Computed values

r2SCAN gives Y-123 (Cu3Ba2YO7) (+2% strain applied along the [100] axis) a uniaxial stress, positive in tension of 2.874 GPa.

PBE+D3(BJ) gives CuGaBr4 (C2/m) (+1% uniaxial strain along [010]) (remark: doubtful) a uniaxial stress, positive in tension of 0.429 GPa.

PBEsol gives CuCa2 (Pnma) (uniaxial [100] strain of +3.6%, laterally clamped) (remark: doubtful) a uniaxial stress, positive in tension of 1.268 GPa.

PBE gives willemite-II Si3N4 (-2.4% strain applied along the [111] axis) a uniaxial stress, positive in tension of -12.35 GPa.

PBE gives Ge5Sn3 (P3m1) (-3.6% strain applied along the [0001] axis) a uniaxial stress, positive in tension of -3.891 GPa.

PBEsol gives In2AuAg5 (C222) (-0.8% strain applied along the [010] axis) a uniaxial stress, positive in tension of -0.478 GPa.

r2SCAN predicts that Ta2NbVO10 (Pm) (+3% uniaxial strain along [100]) has a uniaxial stress, positive in tension of 4.987 GPa.

LDA gives antiperovskite AlTi3N (+2% strain applied along the [110] axis) a uniaxial stress, positive in tension of 2.198 GPa.